DFT results

* CsRb3K2Bi2 in P3m1: r2SCAN+rVV10 hole mass (in the ab plane) 2.9 m_e, hole mass (along c) 3.3 m_e
* MgMn3CrO8 in C2/m: r2SCAN+U hole mass (at 27° from the normal to the ab plane) 1.1 m_e, hole mass (along b) 2.2 m_e, hole mass (at 6° from [10−1]) 11 m_e
* LiNpSb2O8 in Cmmm: DFT (r2SCAN) hole mass (along a) 2.7 m_e, hole mass (along b) 4.4 m_e, hole mass (along c) 16 m_e
* C6H6ClO2PSn in P-1: r2SCAN+rVV10 hole mass (at 20° from [111]) 6.8 m_e, hole mass (at 28° from [1−11]) 9.1 m_e, hole mass (at 15° from [10−1]) 10 m_e